ZrIrAl2 (space group Cmcm) was studied in SevenNet-l3i5 (machine-learned potential), where its cell volume per atom equals 17 Å³ per atom.